Simulation summary

TiS (11-20) (P-6m2), 9.8 Å film by optB88-vdW (remark: doubtful: it includes the strain energy of another functional's geometry) → surface energy 1.87 J/m²
NbWS4 (Cm), nanosheet, 1 layer by rev-vdW-DF2 → energy of formation -1.01 eV per atom